Simulation summary

formula & case & method & remark & Δ$_r$G(25 °C) [kJ/mol] & reaction electronic energy [kJ/mol] \\
\hline
the aqueous reaction CH3C(O)OOH + SiH2F(GeH3) → CH3COOH + SiH2F(OGeH3) & undissociated molecules at 1 mol/L in pure water, no explicit solvent & ωB97M-V/SMD//B3LYP-D4 & checked against only a few measurements & -468.2 & -474.7 \\